Calculated properties

compound, space group, functional, DOS within ~0.4 eV of EF [states/eV per atom]
ordered Sn₂ZnS₁.₅Se₁.₅, #12, DFT-PBEsol, 0.148